{"formula": "reduced-density amorphous InGaZnO4 (ρ = 5.53 g cm⁻³)", "case": "In atom (bonded to 6 O at 2.12 to 2.28 Å), defect-free, quenched sample 2", "xc": "r²SCAN", "remark": "such values missed their lab check, which had only other elements; a learned potential made the glass", "¹¹⁵In quadrupole coupling C_Q (eQV_zz/h) [MHz]": -124, "asymmetry ηQ of the quadrupole coupling tensor": 0.56}